Computed values

[r²SCAN] Ho4PS3 [I4/mmm, #139]: shear modulus μ = 60 GPa, elastic modulus = 151 GPa